With r2SCAN+rVV10 with HSE06 band edges, we obtain for Rh(111) on Na2O(111) (antifluorite structure) an electron barrier of 2.57 eV.
Calculations on the NiB/Si(110) interface with DFT (r2SCAN) yield an interface energy of 0.39 J/m².